First-principles data

hexagonal AlB<sub>2</sub> (aluminum diboride) [P6/mmm] by LDA (VWN) => density of states within about 0.2 eV of the Fermi energy 0.125 states/eV per atom
HfTiN2 [Pmmn] by r2SCAN meta-GGA => volume per atom 10.6 Å3/atom
hexagonal HfIrIn (10-10) surface [P-62m], 15.5 Å film by HSE06 hybrid DFT => vacuum work function 4.23 eV
orthorhombic CN [Pnnm], Ga-for-N substitution, 1 in 24 by r2SCAN meta-GGA => ΔE<sub>sub</sub> 5.94 eV
rhombohedral Nb<sub>2</sub>W<sub>2</sub>O<sub>11</sub> [R-3m] by r2SCAN+D3(BJ) => volume per atom 15.5 Å3/atom
AgAuAl2STe3 [P1] by HSE06 hybrid DFT (remark: doubtful: it includes the strain energy of another functional's geometry) => mixing enthalpy with respect to P1 Ag<sub>2</sub>Al<sub>2</sub>STe<sub>3</sub> and P1 Au<sub>2</sub>Al<sub>2</sub>STe<sub>3</sub> -0.486 meV/atom
hexagonal MnFe<sub>3</sub> [P6<sub>3</sub>/mmc] by r2SCAN meta-GGA => volume per atom 13.0 Å3/atom
trigonal Ba<sub>3</sub>OS<sub>2</sub> [P-3m1], neutral native S interstitial, 24-atom cell by DD-r2SCANH => calculated width of the largest electronic gap close to E<sub>F</sub> 3.668 eV, calculated gap between the highest occupied and lowest unoccupied levels 3.668 eV
hexagonal Y<sub>4</sub>SnN<sub>2</sub>S [P-6m2], neutral N vacancy, 32-atom cell by DFT (PBEsol) => density of states within about 0.4 eV of the Fermi energy 0.388 states/eV per atom
orthorhombic Sr<sub>2</sub>Bi<sub>3</sub> [Pnna], neutral O interstitial, 40-atom cell, Bi-rich by MACE-MPA-0 (machine-learned potential) => E<sub>f</sub> -2.71 eV
monoclinic FeTi<sub>2</sub>Si<sub>2</sub> (010) surface [C2/m], 7.5 Å film by mBEEF => vacuum work function 4.51 eV
tetragonal Cs<sub>4</sub>RhO<sub>4</sub> (100) surface [I4/m], 4.3 Å film by WC (remark: not the ground state) => magnetic moment 0.33 Bohr magnetons per atom
Y3Si [Pnma], neutral Si vacancy, 32-atom cell by DFT (PBEsol) => density of states within about 0.4 eV of the Fermi energy 1.282 states/eV per atom
trigonal HgBi<sub>2</sub> (10-10) surface [P-3m1], 3.9 Å film by DFT (PBEsol) => calculated band gap E<sub>g</sub> 0.00 eV
tetragonal Cs<sub>3</sub>ReO<sub>4</sub> (100) surface [I-42m], 10.1 Å film by DFT (PBEsol) => E<sub>vac</sub> − E<sub>VBM</sub> 2.94 eV
hexagonal ZrNb<sub>3</sub>N<sub>4</sub> [P-6m2], P-for-N substitution (next to 6 Nb), 1 in 16 by HSE06 hybrid DFT => density of states within about 0.4 eV of the Fermi energy 0.201 states/eV per atom
tetragonal EuGa<sub>4</sub> (100) surface [I4/mmm], 6.5 Å film by r2SCAN meta-GGA => calculated band gap E<sub>g</sub> 0.00 eV
monoclinic Mg<sub>2</sub>ZnTe<sub>3</sub> (010) surface [Cc], 6.7 Å film by MVS => E<sub>vac</sub> − E<sub>VBM</sub> 6.23 eV
tetragonal Sr<sub>3</sub>Mg<sub>4</sub>Y [P4/mmm], neutral Mg antisite on the Sr site (next to 8 Mg, 5 Sr and 1 Y), 32-atom cell by r2SCAN meta-GGA => average outward relaxation of the first-neighbor shell around the defect -0.177 Å, largest atomic shift in the host crystal 0.526 Å
CsClF6 [R-3] by DFT (PBEsol) => volume per atom 17.4 Å3/atom
cubic ScAgCuIn (110) surface [F-43m], 9.2 Å film by DFT (PBEsol) => vacuum work function 4.12 eV
cubic GdPd<sub>4</sub>In [F-43m] by PBEsol+DMFT => largest persistent d-electron local moment in the paramagnet 0.009 μ_B, max. d-shell μ<sub>inst</sub> 0.713 μ_B, quasi-particle mass in units of the bare band mass 1.029
monoclinic WMoS<sub>3</sub>Te [Pm] by rev-vdW-DF2 => effective mass of electrons 0.66 m0
tetragonal Ga<sub>5</sub>Al<sub>2</sub>PAs<sub>6</sub> [I-4m2], neutral P antisite on the As site (site 2 of 3), 28-atom cell by HSE06 hybrid DFT => calculated width of the largest electronic gap close to E<sub>F</sub> 1.743 eV, calculated gap between the highest occupied and lowest unoccupied levels 1.743 eV